Simulation summary

At the HSE06 ΔSCF on r2SCAN+rVV10 geometries level, a Cl atom (bonded to Ge of the surface) of the adsorbed product of the step HfCl4 → HfCl3* + Cl* on unpassivated germanium (100) in the p(2×2) tilted-dimer structure (coverage 0.78 per nm²) (remark: its lab check passed, but had no case like this; the product may have lower forms) shows a BE(Cl 2p3/2) relative to E_vac of the surface prior to adsorption (single-line experimental calibration) of 202.88 eV.

According to r2SCAN, N at a vacancy trap site in Mo [Im-3m] (remark: not checked against measurements) has a log10 of the vacancy-to-host-atom ratio at which half of the nitrogen is trapped at 100 °C of -27.0, a log10 of the vacancy-to-host-atom ratio at which half of the nitrogen is trapped at 400 °C of -15.1 and a log10 of the vacancy-to-host-atom ratio at which half of the nitrogen is trapped at 800 °C of -9.5.

At the r2SCAN on r2SCAN+rVV10 geometries level, a surface O atom (bonded to H and 2 Hf, and to Si of the adsorbate; 1.8 Å below the adsorbate-free surface's top heavy atom) beside intact adsorbed Si(OEt)4 on amorphous HfO2 with 6.7 OH groups/nm² (coverage 0.84 per nm²) (remark: one small patch, and a learned potential made the glass; a bond of the surface opens) shows a ground-state QTAIM charge of O of -1.40 e and a Q_Bader of O (final state, incl. core-hole charge) of -0.92 e.

According to r2SCAN with semicore states, an O atom (bonded to 1 Ga and 2 Zn at 1.82 to 1.93 Å) in low-density non-crystalline InGaZnO4 (mass density 5.53 g/cm³) (defect-free, quenched sample 6) (remark: such values missed their lab check; a learned potential made the glass) has an electric quadrupole coupling constant C_Q of the O-17 nucleus of 4.63 MHz.

At the HISS + transition-state theory with r2SCAN prefactors level, H_i in a-In-Ga-Zn-O (In:Ga:Zn = 2:2:1) (168-atom sample no. 7) (remark: a learned potential made the glass; the activation energy is too high, to judge by measurements) shows a log₁₀(D / cm² s⁻¹) in charge state +1 at 100 °C of -18.8, a log₁₀(D / cm² s⁻¹) in charge state +1 at 200 °C of -15.0, a log₁₀(D / cm² s⁻¹) in charge state +1 at 300 °C of -12.6 and a log₁₀(D / cm² s⁻¹) in charge state +1 at 400 °C of -10.9.

At the HSE06 on r2SCAN geometries level, an O atom (neighbours Ga at 1.87 Å (which has 3 O), Zn at 1.97 Å (4 O), In at 2.16 Å (5 O), Zn at 2.32 Å (5 O); 3.04 Å from the defect) at an O vacancy (charge +1; the missing O was bonded to 2 Ga and 1 Zn; nearest metals Ga at 1.6 Å, Ga at 2.0 Å, Zn at 2.3 Å, Zn at 3.5 Å and Ga at 3.6 Å) in amorphous oxide with a metal composition of In:Ga:Zn = 1:1:2 (remark: a learned potential made the glass; this form is never the stable one in HSE06) shows a s-like net spin within the atom's PAW radius of 0.005 electrons and a p spin population ρp inside the atom's PAW sphere of 0.065 electrons.

According to rev-vdW-DF2//r2SCAN+rVV10, POCl3 adsorbed on the α-cristobalite SiO2 (101) surface (4.9 single silanols nm⁻²) (coverage 0.61 per nm², intact) (remark: the same calculation in r2SCAN+rVV10 missed its lab check) has an adsorption energy, negative when adsorption is favourable of -0.57 eV.

According to rev-vdW-DF2, a 5-layer stack of MoS2 in AbA BcB CbC BcB AbA stacking (sites lettered from the bottom, anions in capitals) (remark: not checked against measurements) has a VBM energy with the top-side vacuum level set to zero of -5.487 eV and an energy of the conduction band bottom with the top-side vacuum level set to zero of -4.543 eV.

At the r2SCAN on HSE06 geometries level, the C–C complex (C(i)–C(i)) in 4H-SiC (4H polytype, charge +1, spin 1/2, about Cs symmetry, nucleus: Si with 4 C at 1.86 to 1.89 Å, 2.8 Å from the atom with the most spin) shows a Voronoi spin population of the atom of 0.020 electrons.

According to transition-state theory on HSE06-D3(BJ)//r2SCAN+rVV10, the reaction O-H* + HfCp2Cl2 → O-Hf(C5H5)Cl2* + CpH (HfCp2Cl2 = dichlorobis(cyclopentadienyl)hafnium) on amorphous Ta2O5 with 4.7 OH/nm² (1.27 nm² cell, gas at 10 Pa) (remark: r2SCAN+rVV10 missed its lab check on sticking probabilities; one patch of a glass that a learned potential made; the slab has a lower form; with estimated vibrations) has a log10 of the site-normalized net reaction rate in s⁻¹ at 150 °C, with competing channels neglected of -2.5, a log10 of the site-normalized net reaction rate in s⁻¹ at 250 °C, with competing channels neglected of 0.3, a log10 of the site-normalized net reaction rate in s⁻¹ at 350 °C, with competing channels neglected of 1.1 and a log10 of the site-normalized net reaction rate in s⁻¹ at 450 °C, with competing channels neglected of 0.6.

According to r2SCAN on HSE06 geometries, Cl on O's site in monoclinic ZrO2 [P21/c] (charge 0, spin 1/2, on the O site with 3 Zr at a mean 2.09 Å, about C1 symmetry, nucleus: O with 4 Zr at 2.15 to 2.28 Å, 3.77 Å from the atom with the most spin) has an e²qQ/h for ¹⁷O of -0.41 MHz and a Voronoi spin population of the atom of 0.023 electrons.

According to HSE06 on r2SCAN geometries, the three-layer twin on (111) in BAs [F-43m] (both faces together, repeated every 50 Å) (remark: not checked against measurements; a shift away from the gap comes only from the repetition) has a theoretical decrease in band gap of -0.008 eV, a ΔE_VBM (E_VBM minus that of the perfect crystal) of 0.035 eV and a conduction band minimum relative to that of the pristine bulk of 0.043 eV.

At the ωB97X-D3(BJ) level, gaseous TeI2⁺ (doublet, cation of: tellurium diiodide) shows a q_Hirshfeld(Te) of 0.53 e, a Hirshfeld atomic charge of each I of 0.24 e, an integrated spin density on the Te atom (Hirshfeld partitioning) of 0.64 and a Hirshfeld atomic spin population of each I of 0.18.

According to HSE06, P replacing O (P(O)) in rutile GeO2 (remark: the host's gap may be too narrow; not checked against measurements) has an ε(+3/+1) − Ev of 2.63 eV, an Ec − ε(+3/+1) of 1.17 eV, an ε(+1/0) − Ev of 2.64 eV, an Ec − ε(+1/0) of 1.16 eV, an ε(0/-1) − Ev of 3.43 eV and an Ec − ε(0/-1) of 0.37 eV.

At the HISS level, an As dangling bond (backed by one Al, one Ga and one In) with added H near the interface of Al2O3 on As-terminated In0.5Ga0.5As(001) (0.8 Å into the In0.5Ga0.5As from interface 2, the lower As-terminated (001) face of In0.5Ga0.5As against Al2O3) (remark: one site in one model; a lower structure may be missing; not checked against measurements) shows a BE w.r.t. free H atom (positive = bound, EF at In0.5Ga0.5As CB edge) of 2.31 eV.

At the r2SCAN+rVV10 level, one H2O molecule in 7 at.% F-doped silica glass (SiOF) modeled as Si36F8O68 (at one cell's bottleneck, in a ring of 11 Si and 11 O atoms, centred 1.96 Å from the nearest atom of the undisturbed glass, closest contact H to O 2.30 Å) (remark: the glass is a bond-switching model) shows a jump length across the barrier of 2.5 Å, a net displacement of the most displaced host atom in the barrier-crossing event of 0.7 Å, an Em of that single hop from its higher-energy site (coarser settings) of 0.15 eV and a single-hop migration barrier from the deeper site (coarser settings) of 0.26 eV.

At the r2SCAN-D4//ωB97X-D3(BJ) level, the gas-phase reaction CoCp(CO) + C6H5OH → CoH(OC6H5)Cp(CO) (second reactant: a molecular model of a phenolic hydroxyl; surface modeled: an oxidised carbon mask, or a resist) (remark: not checked against measurements) shows a ΔH‡(298 K) relative to separated reactants on the triplet surface of 84.3 kJ mol⁻¹.

At the rev-vdW-DF2 level, Ni(EtCp)2 adsorbed on Ni/Si-terminated NiSi(111) precovered with 2.6 Si per nm² (1.54 nm² cell) shows a shortest C-Si distance (adsorbate C, surface Si) of 1.93 Å, a length of the longest C-C bond within the adsorbed species of 1.56 Å and a max. Ni-C bond length (adsorbate) of 2.14 Å.

At the r2SCAN-D4//ωB97X-D3(BJ) level, the gas-phase dissociative ionization e⁻ + GaMe3(CO) → GaMe3 + CO⁺ + 2 e⁻ (remark: not checked against measurements) shows a thermochemical threshold Eth(0 K) of 14.03 eV.

At the r2SCAN+rVV10 + transition-state theory with a kT/h prefactor level, O vacancy near the amorphous HfO2/amorphous SiO2 interface (2.7 Å into the amorphous HfO2 from interface 1, total charge 0, reaction: the O vacancy + H2 → 2 H on its cations) (remark: one path at one site in one model; not checked against measurements) shows a log10(k_reverse [s⁻¹]) at 125 °C, incl. ZPE of -19.9 and a log10(k_reverse [s⁻¹]) at 400 °C, incl. ZPE of -6.3.

According to transition-state theory on r2SCAN+rVV10, tetrakis(dimethylamido)hafnium adsorbed on a full inhibitor layer of trimethoxy(propyl)silane (bound by Si(nPr)(OMe)3 + H* → SiC5H13O2* + CH4O; 2.0 per nm²), less one molecule per cell, on amorphous TiO2 with 4.1 OH per nm² (1.46 nm² cell, gas at 10 Pa) (remark: not checked against measurements; one patch of a glass that a learned potential made; with estimated vibrations) has a log10 of the equilibrium fractional coverage by the intact molecule at 250 °C, ignoring reactions of -7.3.

According to binary-encounter-Bethe (BEB) theory on Hartree-Fock orbitals with an ωB97M-V threshold, gaseous MoClBr (name: bromochloromolybdenum) (remark: not checked against measurements; Hartree-Fock's electronic state may differ from DFT's) has a total electron impact ionisation cross-section at 70 eV of 11.9 Å², a total electron impact ionisation cross-section at 100 eV of 11.3 Å², a total electron impact ionisation cross-section at 200 eV of 8.77 Å², a total electron impact ionisation cross-section at 500 eV of 5.06 Å² and a total electron impact ionisation cross-section at 1000 eV of 3.04 Å².

At the B2GP-PLYP-D3(BJ)//ωB97X-D3(BJ) level, the gas-phase dissociative ionization e⁻ + GeMeCl2 → GeMeCl + Cl⁺ + 2 e⁻ (remark: not checked against measurements) shows a thermochemical threshold Eth(0 K) of 15.50 eV.

At the harmonic transition-state theory on r2SCAN+rVV10//rev-vdW-DF2 level, MoO2Cl2* → MoO2Cl* + Cl* on O-precovered, Si-terminated tetragonal MoSi2(112) (7.3 O/nm²) (1.24 nm² cell) (remark: the same calculation in rev-vdW-DF2 missed its lab check on clean surfaces' barriers; the surface itself rearranges; an adsorbed state may be short-lived; it may split as it lands; the layer has a lower arrangement that the search missed; may include a further rebuilding of the surface; may be too fast, as any rise to the separated fragments isn't counted) shows a log₁₀ of the forward rate constant kf (s⁻¹) at 200 °C of 10.3, a log₁₀ of the forward rate constant kf (s⁻¹) at 300 °C of 10.7 and a log₁₀ of the forward rate constant kf (s⁻¹) at 400 °C of 11.0.